Computed values

Calculations on Ag2Au9Cu [Cmmm, orthorhombic] with PBEsol yield a mean distance from Ag to its 12 nearest neighbours of 2.836 Å.

With r2SCAN, we obtain for Ag2Hg2Pd3 [C2/c, monoclinic] a mean distance from Ag to its 12 nearest neighbours of 2.909 Å and a mean distance from Hg to its 12 nearest neighbours of 2.915 Å.

With r2SCAN, we obtain for Ir4AgRh2 [Amm2] a mean distance from Ag to its 12 nearest neighbours of 2.771 Å.

With r2SCAN, we obtain for Ag7Au2Cu [Pm, monoclinic] a mean distance from Ag to its 12 nearest neighbours of 2.884 Å and a mean distance from Au to its 12 nearest neighbours of 2.885 Å.

Calculations on Ag2Au7Cu [Pm, monoclinic] with r2SCAN yield a mean distance from Ag to its 12 nearest neighbours of 2.905 Å and a mean distance from Au to its 12 nearest neighbours of 2.894 Å.

Calculations on AuCu2Ag4In2 [Cm] with r2SCAN yield a mean distance from Ag to its 12 nearest neighbours of 2.888 Å and a mean distance from Cu to its 12 nearest neighbours of 2.879 Å.

Calculations on Ag5Pd3 [C2/m, monoclinic] with r2SCAN yield a mean distance from Ag to its 12 nearest neighbours of 2.849 Å and a mean distance from Pd to its 12 nearest neighbours of 2.842 Å.

Calculations on Ag2Cu6Rh [Imm2, orthorhombic] with r2SCAN yield a mean distance from Ag to its 12 nearest neighbours of 2.673 Å.